* ordered GeS0.5Se0.5 [Pmn21, No. 31], +0.8% equibiaxial strain in (010): LDA (remark: doubtful: it relaxed to a cell whose proportions differ from the given one's by over 8%) reciprocal of the direction-averaged inverse hole effective mass 0.264 m_e, energy difference ΔE with respect to the unstrained lattice 0.724 meV atom⁻¹, half-trace of the in-plane stress tensor (compression negative) 0.923 GPa
* As4 Cs1 N3 O6 [P6/mmm, No. 191], sheared by +5.4% between the [1-100] and [11-20] axes: r2SCAN (remark: doubtful) reciprocal of the direction-averaged inverse hole effective mass 2.454 m_e
* Ag1 Al1 Se2 [Ibam, No. 72]: r2SCAN reciprocal of the direction-averaged inverse hole effective mass 1.116 m_e
* PF3 [Ama2], +1.5% biaxial strain in the (100) plane: r2SCAN+D4 (remark: doubtful) reciprocal of the direction-averaged inverse hole effective mass 5.382 m_e